DFT results

Ta at the coincidence interface of Ir(111) with bcc Ta(110), one solute atom per 0.77 nm², matched at 6:5 surface cells, rotated by 19.5°, Ta strained by 0.8% and -1.3% by GGA-PBEsol (remark: not checked against measurements; an idealized interface, with no sites tried inside the Ta) -> min E$_{seg}$ vs. substitutional solute in bulk Ir (E$_{seg}$ < 0: segregation favored) 0.06 eV
ruthenium impurity at the CSL Σ9 (114)[1$\bar{1}$0] symmetric tilt boundary in fcc iridium, substituting for Ir 3.1 Å from the boundary plane, one solute atom per 1.25 nm² by r²SCAN (remark: this method missed its lab check) -> energy change on moving the solute from a substitutional site in bulk Ir to the segregation site 0.00 eV
Ru impurity at the coincidence interface of (111)-oriented Ir and (0001)-oriented Ti, one solute atom per 1.02 nm², matched at 16:13 surface cells, rotated by 13.9°, Ti strained by 2.7% and 2.7% by GGA-PBEsol (remark: not checked against measurements; an idealized interface, with no sites tried inside the Ti; the interface's composition is only metastable; a lower structure may exist) -> min E$_{seg}$ vs. substitutional solute in bulk Ir (E$_{seg}$ < 0: segregation favored) 0.04 eV